Simulation summary

| formula | symmetry | functional | formation energy [eV per atom] |
|---|---|---|---|
| orthorhombic BaCa10Mg2 | Fmmm, no. 69 | DFT (r2SCAN) | 0.04 |
| orthorhombic Na3AlBi2 | Ibam, no. 72 | r2SCAN+rVV10 | -0.37 |
| orthorhombic Y4RhCu3 | Pmm2, no. 25 | DFT (r2SCAN) | -0.41 |
| TmRh3B | Pm-3m | DFT (r2SCAN) | -0.89 |
| tetragonal Y5CoAg4 | P4/mmm, no. 123 | DFT (r2SCAN) | -0.28 |
| monoclinic Rb2CrNp2S6 | C2/m, no. 12 | r2SCAN+rVV10 | -1.63 |
| monoclinic Ba2ZrS4 | P21/m, no. 11 | r2SCAN+rVV10 | -2.15 |
| orthorhombic La4AuSn8 | Pmm2, no. 25 | DFT (r2SCAN) | -0.71 |
| orthorhombic Hf2ZrNiIr2Al3 | Amm2, no. 38 | DFT (r2SCAN) | -0.90 |
| TlScTe2 | P63/mmc | r2SCAN+rVV10 | -1.08 |
| triclinic C12H34Cl6O14Tb2 | P-1, no. 2 | r2SCAN+rVV10 | -0.91 |
| Ho2Be2GeO7 | P-421m | DFT (r2SCAN) | -3.15 |
| tetragonal Sc2CoNiGa10 | P4/mmm, no. 123 | DFT (r2SCAN) | -0.45 |
| triclinic (Br3)(AsF6) | P-1, no. 2 | r2SCAN+rVV10 | -1.55 |
| monoclinic Ta2Se2S | P21/m, no. 11 | DFT (r2SCAN) | -0.97 |
| orthorhombic La2AuGaSe5 | Cmc21, no. 36 | r2SCAN+rVV10 | -1.44 |
| hexagonal Y3Pd2In4 | P-6, no. 174 | DFT (r2SCAN) | -0.82 |
| orthorhombic C8H5ClIN3 | Pna21, no. 33 | r2SCAN+rVV10 | 0.10 |
| monoclinic HgCr(SeO4)2 | C2/m, no. 12 | DFT (r2SCAN) | -0.91 |
| Tl2AgSnTe4 | C2 | r2SCAN+rVV10 | -0.20 |
| hexagonal Ti6NiP2 | P-62m, no. 189 | DFT (r2SCAN) | -0.86 |
| tetragonal Sc2HfIr9 | P4/mmm, no. 123 | DFT (r2SCAN) | -0.71 |
| triclinic C16H13Cl5CoN4 | P-1, no. 2 | r2SCAN+rVV10 | -0.21 |
| monoclinic Rb2PmUTe4 | P2/m, no. 10 | r2SCAN+rVV10 | -1.46 |
| monoclinic Fe3Pd6Cu2 | C2/m, no. 12 | DFT (r2SCAN) | -0.11 |
| triclinic Cs2Np3O8(SeO3)2 | P-1, no. 2 | r2SCAN+U | -2.33 |
| hexagonal Zr2AlN | P63/mmc, no. 194 | DFT (r2SCAN) | -1.20 |
| TaCu2 | P6/mmm | DFT (r2SCAN) | 0.03 |
| orthorhombic Sr3In3Al2 | Cmcm, no. 63 | DFT (r2SCAN) | -0.49 |
| RaMnO3 | P63/mmc | r2SCAN+U | -2.49 |
| tetragonal Y2FeAgC | P4/mmm, no. 123 | DFT (r2SCAN) | -0.34 |
| rhombohedral Ta12V | R-3m, no. 166 | DFT (r2SCAN) | 0.08 |